Computed values

amorphous mixed oxide of indium, gallium and zinc in the atomic proportions 5:1:6, In atom (bonded to 6 O; 3.80 Å from the defect) at an O vacancy holding one H (charge -1; as H on metal; the missing O was bonded to 1 In, 1 Ga and 1 Zn; nearest metals Ga at 1.8 Å, Zn at 2.1 Å, In at 2.7 Å, In at 3.0 Å and Zn at 3.0 Å); DFT (r2SCAN) (remark: not checked against measurements; a learned potential made the glass; it may ionize in a larger cell; metals trap two of the electrons, and in HSE06 such forms are almost never as stable as charge +1; includes a lasting rearrangement of the glass; without the cell's charged background, about 0.2 eV higher per unit of positive charge; with the core hole its sign may differ); initial-state In 1s core-level shift (CLS) from the mean In binding energy in the defect-free film -0.05 eV; initial-state In 1s core-level shift (CLS) from the same atom's binding energy in the pristine structure -0.11 eV
single Ru adatom on the Cu(111) surface whose outermost layer is one-quarter Bi; r2SCAN+rVV10 (remark: functionals disagree on its spin; the added element's arrangement is assumed); nearest-neighbour distance to Cu at the saddle point for the most facile hop 2.31 Å; height above the topmost atom of the clean surface at the saddle point of the lowest-barrier hop 0.87 Å; atoms-in-molecules (AIM) charge at the saddle point of the minimum-barrier hop -0.05 e; unsigned Hirshfeld spin moment of the adatom in the transition state for the easiest hop 1.98 μ_B
antipolar Pbca phase of Hf0.5Zr0.5O2 with In and Nb substituted on 12.5% and 12.5% of the cation sites, respectively, 0 GPa, Hf12Zr12In4Nb4O64 quasirandom supercell, single configuration; DFT-PBEsol (remark: not checked against measurements); energy relative to the polar orthorhombic Pca2_1 phase -11.3 meV per formula unit
perovskite SrTiO3 with 1 La for Sr and 1 Na for Sr in 4 formula units, lowest arrangement found, stress-free, space group P1, pseudocubic axes a ≤ b ≤ c; PBEsol on r2SCAN+rVV10 geometries (remark: not checked against measurements; its symmetry isn't settled); average oxygen Born charge along a -3.24 e; bb component of the Born effective charge tensor averaged over O sites -3.23 e; avg. O Born effective charge (BEC, cc component) -3.21 e
amorphous indium gallium oxide with an atomic In:Ga ratio of 1:2, Ga atom (with a share of the trapped electrons; neighbours O at 1.89, 1.92 and 1.94 Å; nearest metal Ga at 2.72 Å; 1.59 Å from the defect) at an O vacancy (charge 0; the missing O was bonded to 1 In and 2 Ga; nearest metals Ga at 1.6 Å, Ga at 1.7 Å, In at 2.2 Å, In at 3.3 Å and Ga at 3.5 Å); HSE06 ΔSCF on r2SCAN geometries (remark: not checked against measurements; a learned potential made the glass); XPS chemical shift ΔE_b of the Ga 2p level relative to its mean in the defect-free film -0.87 eV
Al-doped HfO2/SiO2 gate stack on Si(001), O atom (bonded to 2 Si at 1.63 to 1.65 Å with an angle of 147°; 1.6 Å from the defect's centre; 0.1 Å into the Si from the Si/SiO2 interface at the channel's upper face) at a Si dangling bond (backed by two Si and one O) (charge 0; spin moment 1 μB; 0.6 Å into the Si from the Si/SiO2 interface at the channel's upper face) in a stack; HSE06 ΔSCF (remark: atoms' shifts narrowly missed their lab check; one small model of the interface; the mean of any spin-split line); XPS binding-energy shift of O 1s from the same atom's defect-free value -0.07 eV
ordered Hf0.5Zr0.5O2 [No. 7], carbon dopant on an oxygen site, polar orthorhombic, layer-by-layer Hf/Zr ordering on (001), defect charge +3, total spin 1/2, O site (nearest neighbors: 2 Hf + 2 Zr, avg. 2.19 Å), defect point group ≈ C1; hybrid DFT (HSE06); sum of C atomic spin populations 0.56 electrons; sum of Hf atomic spin populations 0.09 electrons; sum of O atomic spin populations 0.26 electrons; sum of Zr atomic spin populations 0.09 electrons
β-ZrF4(100) slab, reaction Zr(CH3)4* → Zr vacancy + Zr(CH3)4(g) at a top Zr atom (originally bonded to 6 F), lateral cell area of 1.54 nm²; RPBE//r2SCAN+rVV10 (remark: not checked against measurements); etch product desorption energy -1.10 eV
a-Si3N4 slab terminated by NH2 (4.3 nm⁻²) and NH (4.3 nm⁻²), reaction N-H* + Hf(NMe2)4 → N-Hf(NMe2)3* + HNMe2 (Hf(NMe2)4 = tetrakis(dimethylamido)hafnium) at a full inhibitor layer of 1,2,4-triazole (bound by triazole + NH2* → C2H2N3* + NH3; 3.4 per nm²), at a gas pressure of 10 Pa, in a 1.16 nm² simulation cell; transition-state theory on rev-vdW-DF2//r2SCAN+rVV10 (remark: not checked against measurements; its edge-sharing tetrahedra may be unusually reactive; no saddle was found; one patch of a glass that a learned potential made; the products lie above the transition state; the slab has a lower form; with estimated vibrations); log10 γ (γ = reaction probability per collision) at 250 °C -15.9
C [Fd-3m], Sc on C's site, charge +1; hybrid DFT (HSE06) (remark: rough, as its electronic state depends on the k-points); d(Sc–C) for the 2 closest C atoms 1.82 Å; spring constant along the Sc–C axis for each of the 2 nearest C atoms 26.3 eV/Å²; interatomic distance r(Sc–C) to the 3rd through 4th closest C atoms 1.99 Å; spring constant for stretching between scandium and the 3rd to 4th closest carbon atoms 20.1 eV/Å²
Al [No. 225], S substituting for Al at an intrinsic stacking fault (ISF) on (111), bulk site taken as the zero of energy; r2SCAN (VASP) (remark: not checked against measurements; a lower structure may be missing); relative energy of the site with local hexagonal stacking at a distance of 1.2 Å from the middle of the fault -0.339 eV; segregation energy in a cubic-stacked layer 3.5 Å from the fault centre -0.087 eV; segregation energy in a cubic-stacked layer 5.8 Å from the fault centre -0.084 eV; segregation energy in a cubic-stacked layer 10.4 Å from the fault centre 0.009 eV
the reaction cyclo[CH2CH2CH2CH2CH2CH]* → cyclo[CH2CH2CH2CH2CHCH]* + H* on Mo(110); harmonic transition-state theory on rev-vdW-DF2 (remark: this method missed its lab check on barriers); log10 of the forward rate constant in s⁻¹ at 200 °C 11.9; log10 of the forward rate constant in s⁻¹ at 300 °C 12.0; log10 of the forward rate constant in s⁻¹ at 400 °C 12.1; log10(k_rev/s⁻¹) at 300 °C, per site at unit coverages 4.4
gas-phase dissociative ionization e⁻ + TiCl2(NMe2)2 → TiCl2(NMe2) + NMe2⁺ + 2 e⁻; ωB97M-V//ωB97X-D3(BJ) (remark: not checked against measurements; a ground state's spin is unsure; the ion is taken intact, though it has a lower isomer); 0 K thermochemical threshold energy 11.79 eV
O⁺ fragment ion production via e⁻ + PbOCl → PbCl + O⁺ + 2e⁻ in the gas phase; CCSD(T)//ωB97X-D3(BJ) (remark: not checked against measurements); 0 K thermochemical threshold energy 16.12 eV
a-InGaZnO4 (cooling rate 270 K/ps), H atom (neighbours Zn at 1.69 Å (which has 4 O), In at 1.94 Å (5 O); nearest O at 2.39 and 2.48 Å) at an O vacancy holding one H (charge 0; as H on metal; the missing O was bonded to 1 In, 1 Ga and 1 Zn; nearest metals Zn at 1.7 Å, In at 2.1 Å, Ga at 2.5 Å, Zn at 3.2 Å and Zn at 3.5 Å); LAK on r2SCAN geometries (remark: a learned potential made the glass; this form is never the stable one in HSE06); integrated s spin density within the atom's PAW sphere 0.002 electrons
wurtzite AlN with Lu on 16.7% of the cation sites, (0001) film at +1% biaxial strain, one quasi-random Al40Lu8N48 cell; r2SCAN+rVV10 (remark: this method missed its lab check); optical dielectric constant normal to the c-axis 4.65; ε_∞ parallel to c 4.82
clean wurtzite ZnO(10-10), C atom (in C9H24HfN3; bonded to 3 H and C; one of 3 alike) of the adsorbed product of the step Hf(NEtMe)4 → Hf(NEtMe)3* + NEtMe*, θ = 0.75 nm⁻²; r2SCAN on r2SCAN+rVV10 geometries (remark: the product may have lower forms); ground-state Bader charge of C 0.03 e; Bader charge on C in the core-hole state, including the charge of the hole -1.10 e; adsorbate Bader electron gain in the core-hole state (overstates charge transfer) 0.19; peak-to-peak variation of the initial-state carbon 1s shift among like atoms 0.24 eV
reaction Ir(cod)* + O* → Ir(cyclo[CCH2CH2CHCHCH2CH2CH])* + OH* on Ir(211), cod: 1,5-cyclooctadiene; r2SCAN+rVV10//rev-vdW-DF2 (remark: this method puts whole depositions too far uphill); reaction energy with each species adsorbed separately -0.44 eV
methylated amorphous SiO2 as a model for SiOCH, with 2.8 Si–CH3 nm⁻² and 1.4 OH nm⁻², reaction O-H* + HfCl4 → O-HfCl3* + HCl at a full inhibitor layer of acetic acid (bound by AcOH + OH* → C2H3O2* + H2O; 0.7 per nm²), at a gas pressure of 10 Pa, in a 1.45 nm² simulation cell; transition-state theory on r2SCAN+rVV10 (remark: not checked against measurements; one patch of a glass that a learned potential made; the slab may have a lower form; with estimated vibrations); log10 of the first-order rate constant for desorption of the gaseous product in s⁻¹ at 250 °C 12.3; log10 γ (γ = reaction probability per collision) at 250 °C -6.6
amorphous indium zinc oxide with an atomic In:Zn ratio of 1:2, O atom (bonded to 2 In and 2 Zn; 3.99 Å from the defect) at an O vacancy holding one H (charge +1; as H on metal; the missing O was bonded to 1 In and 3 Zn; nearest metals Zn at 1.6 Å, Zn at 2.3 Å, In at 2.3 Å, Zn at 2.9 Å and Zn at 3.6 Å); DFT (r2SCAN) (remark: not checked against measurements; a learned potential made the glass; includes a lasting rearrangement of the glass; without the cell's charged background, about 0.2 eV higher per unit of positive charge; with the core hole its sign may differ); initial-state O 1s core-level shift (CLS) from the mean O binding energy in the defect-free film -0.06 eV; initial-state O 1s core-level shift (CLS) from the same atom's binding energy in the pristine structure 0.23 eV
step SiCl2N(C(CH3)(NCH(CH3)2))(CH(CH3)2)(ad) → MeC(NiPr)2(ad) + SiCl2(ad) at the Ni-terminated (100) face of δ-phase Ni2Si (axis convention b < a < c), iPr-amd: N,N'-diisopropylacetamidinate; optB88-vdW//rev-vdW-DF2 (remark: not checked against measurements); reaction energy with each species adsorbed separately -0.06 eV
the aqueous cleavage of the Si-N bond of Si(OH)2-NH in the ring Si(OH)2NH(SiH2NH)2 (a cluster model of silicon nitride) by F⁻, 3 further explicit waters, etchant at 1 mol/L, associative path; B3LYP-D4/C-PCM (remark: this method missed its lab check; ωB97M-V's Si-N barriers are far below those from measured etch rates); Gibbs free energy at 25 °C of the upper point relative to the lower point (points taken from the ωB97M-V barrier) 80.8 kJ/mol
hexagonal GaN, nickel interstitial defect, most stable geometry for each charge state; hybrid DFT (HSE06) (remark: not checked against measurements); (0/+) CTL above the VBM 2.38 eV; pressure derivative of the (+1/0) level position above the valence-band maximum 11 meV/GPa; pressure coefficient of the (+1/0) transition level relative to the conduction band, as depth below the CBM 27 meV/GPa
one Ru atom inserted into a silicon-rich a-SiN:H network containing 13% hydrogen, q = 0 e, averaged over the simulation cells; DFT (r2SCAN) (remark: not checked against measurements; the glass is a bond-switching model); effective migration barrier over 10 Å, measured from the lowest site 4.21 eV